Simulation summary

| formula | symmetry | theory | remark | mixing energy relative to PtS and PtSe in the Fm$\bar{3}$m structure [meV/atom] |
|---|---|---|---|---|
| cubic ordered PtSe$_{0.75}$S$_{0.25}$ | Pm$\bar{3}$m, No. 221 | DFT-PBEsol | doubtful: the cell and its end members may not have kept one structure | 25.62 |
| cubic ordered PtSe$_{0.25}$S$_{0.75}$ | Pm$\bar{3}$m, No. 221 | DFT (LDA) | doubtful: it includes the strain energy of another functional's geometry | 29.33 |